Computed values

When cubic gallium antimonide is calculated with PET-OMat-S (machine-learned potential), the Vickers hardness predicted by an empirical model is 4.581 GPa, the isotropic aggregate VP is 4.033 km s⁻¹, the isotropic aggregate VS is 2.393 km s⁻¹ and the Debye temperature (elastic) is 253.9 K. When it is measured, the microindentation hardness is 469 kgf/mm², the longitudinal speed of sound is 4.3 km/s, the transverse speed of sound is 2.52 km/s and the Debye temperature is 266 K (zincblende, 300 K).

We ran GFN1-xTB (tight binding) on diamond-cubic germanium (Fd-3m, No. 227) and found that its Vickers hardness predicted by an empirical model is 5.076 GPa, its isotropic aggregate VP is 4.805 km s⁻¹, its isotropic aggregate VS is 2.607 km s⁻¹ and its Debye temperature (elastic) is 298.6 K. Measurements on it find a microindentation hardness of 7.644 GPa, a longitudinal speed of sound of 5400 m/s, or 5.4 km/s, a transverse speed of sound of 3.207 km/s (cubic, 0 K) and a Debye temperature of 373 K (calorimetric).